{"compound": "Sr-doped polar orthorhombic HfO₂ (Pca2₁) with Sr on 3.12% of cation sites and charge-compensating vacancies on 1.56% of O sites", "system": "in-plane cell vectors of the polar phase's (111) plane scaled by +3% biaxial strain, own orientation of lowest energy, one special quasi-random Hf₃₁SrO₆₃ cell", "method": "r2SCAN+rVV10", "average Bader charge of Sr [e]": 1.59, "average Bader charge of Hf [e]": 2.73, "average Bader charge of O [e]": -1.37}
{"compound": "Sr-doped polar orthorhombic ZrO₂ (Pca2₁) with Sr on 3.12% of cation sites and charge-compensating vacancies on 1.56% of O sites", "system": "(111) film, equibiaxial strain +2%, one SQS realization, cell contents Zr₃₁SrO₆₃", "method": "r2SCAN+rVV10", "average Bader charge of Sr [e]": 1.59, "average Bader charge of Zr [e]": 2.69, "average Bader charge of O [e]": -1.35}
{"compound": "polar orthorhombic (Pca21) ZrO₂ with Sr on 6.25% of the cation sites and compensating vacancies on 3.12% of the O sites, with the dopants filling adjacent cation planes in turn, normal to the polar phase's b axis", "system": "σ = 0, Zr₃₀Sr₂O₆₂ supercell", "method": "r2SCAN+rVV10", "average Bader charge of Sr [e]": 1.59, "average Bader charge of Zr [e]": 2.68, "average Bader charge of O [e]": -1.35}
{"compound": "tetragonal P42/nmc HfO₂ with Sr substituting 6.25% of the cation sites and charge-compensating vacancies on 3.12% of the O sites", "system": "in-plane cell vectors of the polar phase's (111) plane scaled by -2% biaxial strain, own orientation of lowest energy, one special quasi-random Hf₃₀Sr₂O₆₂ cell", "method": "r2SCAN+rVV10", "remark": "the tetragonal cell is distorted, and is tetragonal only on average", "average Bader charge of Sr [e]": 1.60, "average Bader charge of Hf [e]": 2.72, "average Bader charge of O [e]": -1.37}